DFT results

gaseous Ru(OAc), name: (acetato)ruthenium / binary-encounter-Bethe (BEB) theory on Hartree-Fock orbitals with an ωB97M-V threshold (remark: not checked against measurements; Hartree-Fock's electronic state may differ from DFT's) / maximum total EI cross section: 13.3 Å² / incident electron energy at maximum ionization cross section: 84 eV